DFT results

InGaZnO₄ in a low-density amorphous state at 4.75 g/cm³, O atom (bonded to 1 In, 1 Ga and 1 Zn; 2.74 Å from the defect) at interstitial H (charge +1; as a hydroxyl; nearest metals In at 2.5 Å, In at 2.6 Å, In at 2.7 Å, Zn at 2.9 Å and Ga at 3.2 Å) by r²SCAN (remark: not checked against measurements; a learned potential made the glass; without the cell's charged background, about 0.2 eV higher per unit of positive charge; with the core hole its sign may differ) => initial-state O 1s core-level shift (CLS) from the mean O binding energy in the defect-free film 0.58 eV, O 1s binding energy shift without final-state effects, relative to the same atom in the absence of the defect 0.14 eV